Calculated properties

| Crystal | Theory | Breaking Al-Cl bond distance at the TS [Å] | Modulus of the imaginary harmonic frequency of the transition structure on a rigid slab [cm-1] | q_ads(TS), net Bader charge [e] | Zero-point energy correction to the forward activation energy [eV] |
|---|---|---|---|---|---|
| the reaction Al(C2H5)Cl* → Al(C2H5)* + Cl* on Al-terminated RuAl(100) | rev-vdW-DF2 | 3.86 | 8 | 0.07 | -0.01 |